Calculations on Li₂PRbSSe₃ [#8] with PET-OMat-S (machine-learned potential) yield a polycrystalline transverse sound velocity of 1.917 km/s and an elastic-constant Debye temperature TD of 215.4 K.
With DFT (PBEsol), we obtain for Ba₂C₂Te [#12] a polycrystalline transverse sound velocity of 1.425 km/s and an elastic-constant Debye temperature TD of 153.9 K.
With DFT (PBEsol), we obtain for ordered Zn₀.₄Cd₀.₆S₀.₄Te₀.₆ [#44] a polycrystalline transverse sound velocity of 1.863 km/s and an elastic-constant Debye temperature TD of 206.1 K.
With DFT (PBEsol), we obtain for Al₃Mn₄Si [#123] a polycrystalline transverse sound velocity of 3.597 km/s and an elastic-constant Debye temperature TD of 524.2 K.
Calculations on Mo₅Nb₆W [#44] with PET-MAD-S 1.6 (machine-learned potential) yield a polycrystalline transverse sound velocity of 2.243 km/s and an elastic-constant Debye temperature TD of 293.0 K.
With r2SCAN meta-GGA, we obtain for Ba3SrSi8 [R32] a polycrystalline transverse sound velocity of 3.101 km/s and an elastic-constant Debye temperature TD of 350.1 K.
Calculations on ordered Sn₀.₅Si₀.₅HfO₄ [#71] with DFT (PBEsol) yield a polycrystalline transverse sound velocity of 3.577 km/s and an elastic-constant Debye temperature TD of 531.9 K.
Calculations on Ge₃S₃SeSn₃Te₂ [#8] with PET-MAD-S 1.6 (machine-learned potential) yield a polycrystalline transverse sound velocity of 1.802 km/s and an elastic-constant Debye temperature TD of 199.4 K.
With DFT (PBEsol), we obtain for GdOSn [#129] a polycrystalline transverse sound velocity of 1.991 km/s and an elastic-constant Debye temperature TD of 243.4 K.
With Stillinger-Weber (force field), we obtain for ordered ZnTe₀.₂₅Se₀.₇₅ [#8] a polycrystalline transverse sound velocity of 1.665 km/s and an elastic-constant Debye temperature TD of 177.5 K.
With DFT (PBEsol), we obtain for CdMg₂S₂Se [#36] a polycrystalline transverse sound velocity of 2.183 km/s and an elastic-constant Debye temperature TD of 252.7 K.
Calculations on ordered BaMg₀.₅Cd₁.₅Ge₂ [#21] with PET-OMat-S (machine-learned potential) yield a polycrystalline transverse sound velocity of 2.073 km/s and an elastic-constant Debye temperature TD of 231.7 K.
Calculations on ordered NaGaTe₀.₅Se₁.₅ [#5] with DFT (PBEsol) yield a polycrystalline transverse sound velocity of 1.263 km/s and an elastic-constant Debye temperature TD of 140.6 K.
Calculations on BCu₂InSe₃Te [#1] with PET-MAD-S 1.6 (machine-learned potential) yield a polycrystalline transverse sound velocity of 2.253 km/s and an elastic-constant Debye temperature TD of 268.2 K.
With DFT (PBEsol), we obtain for Gd3TiO [P-4m2] (remark: doubtful) a polycrystalline transverse sound velocity of 2.272 km/s and an elastic-constant Debye temperature TD of 270.9 K.
With SevenNet-l3i5 (machine-learned potential), we obtain for GdLa₂Pb₉ [#164] a polycrystalline transverse sound velocity of 0.922 km/s and an elastic-constant Debye temperature TD of 99.65 K.